Compound & Case & Theory & Remark & Segregation energy relative to the most stable site in bulk Cu (negative = favourable) [eV] \\
\hline
interphase-boundary diffusion of In along coincidence-matched Cu(111)/β-Si3N4(0001) & matched at 9:1 surface cells, rotated by 0°, Si3N4 strained by -0.3% and -0.3% & RPBE & the same calculation in r2SCAN missed its lab check; an idealized interface & -0.41 \\
Zn diffusion along the Σ17 (410)[001] symmetric tilt grain boundary in fcc Cu & - & DFT (PBEsol) & the same calculation in r2SCAN missed its lab check & -0.21 \\
C diffusion along the coherent interface of Cu(111) with two sheets of h-BN & matched at 1:1 surface cells, rotated by 0°, BN strained by 0.7% and 0.7% & RPBE+D4 & the same calculation in r2SCAN missed its lab check; an idealized interface & -0.34 \\
S diffusion along the coincidence interface of Cu(111) with N-terminated WC-type TaN(0001) & matched at 4:3 surface cells, rotated by 30°, TaN strained by -0.6% and -0.6% & DFT (r2SCAN) & this method missed its lab check; an idealized interface & -0.05 \\
S diffusion along the coincidence interface of Cu(111) with two sheets of graphene & matched at 12:13 surface cells, rotated by 16.1°, graphene strained by -1.5% and -1.5% & r²SCAN+rVV10 & the same calculation in r2SCAN missed its lab check; an idealized interface & -1.52 \\
Zr diffusion along the coincidence interface of Cu(001) with TiN(001) & matched at 13:9 surface cells, rotated by 33.7°, TiN strained by 1.5% and 1.5% & RPBE & the same calculation in r2SCAN missed its lab check; an idealized interface & -1.32 \\
Cl diffusion along the coincidence interface of Cu(111) with Al-terminated wurtzite AlN(0001) & matched at 13:9 surface cells, rotated by 13.9°, AlN strained by -2.2% and -2.2% & RPBE & the same calculation in r2SCAN missed its lab check; an idealized interface & -1.75 \\
H transport along the coincidence interface of Cu(111) with α-Al2O3(0001), Al-terminated & matched at 13:4 surface cells, rotated by 13.9°, Al2O3 strained by -4.2% and -4.2% & DFT (PBEsol) & the same calculation in r2SCAN missed its lab check; an idealized interface; the cell's two interfaces act on each other across the thin layer & -0.52 \\
Bi diffusion along the coincidence interface of Cu(111) with bcc Ta(110) & matched at 14:10 surface cells, rotated by 10.2°, Ta strained by 3.1% and -2.7% & RPBE & the same calculation in r2SCAN missed its lab check; an idealized interface & -0.63 \\
Ru diffusion along the coincidence interface of Cu(111) with Ru(0001) & matched at 13:12 surface cells, rotated by 16.1°, Ru strained by -2.7% and -2.7% & RPBE & the same calculation in r2SCAN missed its lab check; an idealized interface & -0.40 \\